Sc5Co4Ge in No. 123 / DFT (LDA) (remark: doubtful) / B_0: 132 GPa